* single Ru adatom at a B step (with a triangular microfacet) of Ru(0001), with Ag in every third edge site: RPBE (remark: the adatom is metastable, as it's lower once it enters or rearranges the surface; functionals disagree on its spin; the added element's arrangement is assumed) energy at the step's foot relative to the terrace -0.466 eV
* lone iridium adatom at a B step on Ir(111) whose edge has silicon in every second site: r²SCAN+rVV10 (remark: the adatom is metastable, as it's lower once it enters or rearranges the surface; the added element's arrangement is assumed) energy at the step's foot relative to the terrace -1.376 eV
* single tungsten adatom at an A-type step, with its square microfacet, on Pt(111): RPBE (remark: the adatom is metastable, as it's lower once it enters or rearranges the surface) energy at the step's foot relative to the terrace -1.393 eV
* single Ir adatom at a close-packed step of fcc Co(100): r²SCAN+rVV10 (remark: the adatom is metastable, as it's lower once it enters or rearranges the surface) energy at the step's foot relative to the terrace -0.569 eV
* Ru/Mo(110), single adatom at a close-packed step: r²SCAN+rVV10 (remark: the slab's magnetism may be an artefact) energy at the step's foot relative to the terrace -0.272 eV
* individual Ir adatom at the Rh(111) B-step with triangular microfacets: RPBE (remark: the adatom is metastable, as it's lower once it enters or rearranges the surface) energy at the step's foot relative to the terrace -1.007 eV
* individual Au adatom at the Cu(111) B-step with triangular microfacets: GGA-PBEsol energy at the step's foot relative to the terrace -0.701 eV